NbTaLiNaO6 in R3; HSEsol; theoretical lowest direct bandgap 4.660 eV
Al2InP2As in P3m1; revPBE+D3(BJ); atomic volume 22.2 A^3/atom
MoWSSe3 in Pmn2_1, under biaxial strain of -1% in the (010) plane; GFN1-xTB (tight binding); CBM effective mass 0.88 m_0
ZrBaS2 in R-3m, uniaxial [1-100] strain of +1.5%; GGA-PBE; mean strain normal to the load axis -0.494 %
Cu4RbS3 in P4/mmm; TPSS; density of states within about 0.2 eV of the Fermi energy 0.488 states/eV per atom
TiGe in Fm-3m; r2SCAN meta-GGA; density of states within about 0.2 eV of the Fermi energy 0.254 states/eV per atom; mean Fermi velocity ⟨v_F⟩ 3.996 10⁵ m/s
Na2S in P6_3/mmc; r2SCAN meta-GGA (remark: doubtful: it includes the strain energy of another functional's geometry); energy difference ΔE with respect to the Fm-3m phase 94.18 meV per atom
RuPt2Ni in P4/mmm, -2.4% uniaxial strain along [110]; GGA-PBE; frequency of the lowest Γ-point optical mode (negative values denote imaginary frequencies) 104.8 cm-1
AlGaScInS6 in R3; SCAN; CBM effective mass 0.55 m_0
GaScN2 in P3m1; r2SCAN meta-GGA; m_h* (harmonic average over directions) 2.528 m_0
WMoSe4 in P-3m1; PBE+D3(BJ); atomic volume 19.8 A^3/atom
LiPSe2 in Cm; GGA-PBE; theoretical band gap 0.30 eV
MoAl6O12 in R-3; PET-OMat-S+D3(BJ) (machine-learned potential); arithmetic mean of the Voigt and Reuss shear moduli 113.3 GPa; VRH Young's modulus 290.9 GPa; elastic tensor component C11 377.0 GPa; elastic tensor component C12 137.4 GPa; elastic tensor component C13 162.2 GPa; elastic tensor component C33 341.1 GPa
Al8Cu3Co in C2, under biaxial strain of +1% in the (001) plane; GGA-PBEsol; d_max from Al to its first coordination shell 3.197 Å; strain along the (001) plane normal -1.200 %
Ni20Cr3B6 in Fm-3m; GGA-PBE; largest on-site spin moment 2.670 Bohr magnetons
cubic SnCsBr3; GGA-PBEsol; atomic volume 38.7 A^3/atom
anti-K2NiF4-type Ca4Sb2O; PET-OMAD-S (machine-learned potential); frequency of the lowest Γ-point optical mode (negative values denote imaginary frequencies) 75.68 cm-1
SnSi4CGe4 in R3m, at 4 GPa; GGA-PBEsol; density of states within about 0.2 eV of the Fermi energy 0.150 states/eV per atom
GaB5N4P2 in Cm; rev-vdW-DF2 (remark: doubtful); m_h* (harmonic average over directions) 0.455 m_0
Mo in Im-3m; RPBE; K_0 258 GPa [measured: bulk modulus = 272.5 GPa (298 K, isothermal)]
Ti2AlCuO6 in R3; rigid-ion Morse (force field); frequency of the lowest Γ-point optical mode (negative values denote imaginary frequencies) 102.5 cm-1
Bi2Mg2Ca in P-3m1; r2SCAN meta-GGA; theoretical band gap 1.11 eV
MoWSi4 in C2/m, uniaxial [001] strain of -3%; GGA-PBEsol; theoretical band gap 0.00 eV
Al2PAs in P3m1, -4.5% biaxial strain in the (11-20) plane; r2SCAN meta-GGA; ε_s 9.9
fluorite-type HgF2; HSE06@PBE; theoretical lowest direct bandgap 2.969 eV
Sn5SiGe6 in P3m1, +3% biaxial strain in the (11-20) plane; GGA-PBEsol (remark: doubtful); E(ε) − E(0) 15.44 meV per atom
SnI2, freestanding sheet; DFT-LDA; ionization energy 6.25 eV
manganite (HMnO2), shear strain of +2.25% between the [100] and [010] directions; GGA-PBEsol; net magnetic moment μ 0.00 μB/atom
γ-InSe in R3m, pressure: 4.5 GPa; PBE+D3(BJ); atomic volume 26.2 A^3/atom
Zr3HfO8 in Amm2, under biaxial strain of -3% in the (001) plane; GGA-PBEsol; theoretical band gap 4.22 eV
In3P2Sb in Imm2; r2SCAN0; theoretical band gap 1.37 eV
FeNiSbCl in P3m1; PET-OMat-S (machine-learned potential) (remark: without LO-TO splitting); top zone-centre optical mode 204 cm-1